Simulation summary

With PBE+U, we obtain for brownmillerite Ca2FeAlO5 an a-axis length of 14.47 Å, a lattice parameter b of 5.668 Å and a c-axis length of 5.408 Å. Experiment gives it a = 5.58 Å (brownmillerite, on the paper's own axes).
With SevenNet-0 (machine-learned potential), we obtain for tetragonal Fe1 Nb1 O6 Pb2 (P4/mmm) a cell volume per atom of 13 A^3/atom.
Calculations on trigonal Ge6 Si5 Sn1 (P3m1) ((0001)-plane biaxial strain: -1.5%) with PBEsol yield a ΔE vs. the undeformed cell of 5.473 meV per atom and an avg. in-plane stress (+ = tension) of -2.592 GPa.
Calculations on cubic Ta1 Zn2 (Fd-3m) (using the HfZn2 cell parameters) with r2SCAN+SOC yield a DOS at the Fermi level of 0.462 states/eV per atom, a GH of 74.75 GPa, a modulus of elasticity (Hill average) of 180.8 GPa, a second-order elastic constant C11 of 213.8 GPa, a second-order elastic constant C12 of 48.69 GPa and a second-order elastic constant C44 of 69.96 GPa.
With PET-OMat-S (machine-learned potential), we obtain for monoclinic C1 O6 Si2 (C2) ((001)-plane biaxial strain: -0.5%) a cell volume per atom of 11 A^3/atom.
Calculations on F1 Li1 (ε_[001] = -0.5%, uniaxial) with PBE yield a crystal density of 2.581 g/cm³, a mean nearest-neighbour distance of 2.019 Å, a minimum first-shell distance around Li of 2.019 Å, a first-shell Li bond distance (max.) of 2.033 Å and a ⟨ε⊥⟩ of 0.146 %. Experimentally, unstrained F1 Li1 (cubic, Fm-3m) has a density of 2.635 g/cm³ (293 K).
With PBE, we obtain for monoclinic Ge1 Hg4 S6 (Cc) ((001)-plane biaxial strain: -1.5%) a ΔE vs. the undeformed cell of 2.462 meV per atom and an avg. in-plane stress (+ = tension) of -0.978 GPa.
Calculations on spinel Co2SiO4 (ε_[001] = -2%, uniaxial) with MACE-MPA-0 (machine-learned potential) yield a ΔE vs. the undeformed cell of 2.113 meV per atom and a longitudinal stress in uniaxial tension (+) or compression (−) of -3.420 GPa.
Calculations on demicheleite-(Cl) (BiSCl) (ε_[001] = +4.5%, uniaxial) with PBE+D3(BJ) yield a first-shell S bond distance (max.) of 2.713 Å and a ⟨ε⊥⟩ of -1.476 %.
With PBE, we obtain for tetragonal Al1 Bi2 Fe1 O6 (P4/mmm) (12 GPa) (remark: doubtful) a highest spin moment of any atom of 2.116 μB.
With MACE-MPA-0 (machine-learned potential), we obtain for rhombohedral Cu1 Hg1 O6 Ta2 (R32) (remark: without LO-TO splitting) a top zone-centre optical mode of 811 cm⁻¹.
With PET-OMat-S (machine-learned potential), we obtain for AgCuAl4 (Cmmm) a GH of 36.30 GPa, a modulus of elasticity (Hill average) of 94.28 GPa, a Poisson's ratio (Voigt–Reuss–Hill average) of 0.298, an isotropic aggregate VP of 5.416 km s⁻¹, a shear sound speed (polycrystalline) of 2.903 km s⁻¹ and an elastic-constant Debye temperature TD of 368.6 K.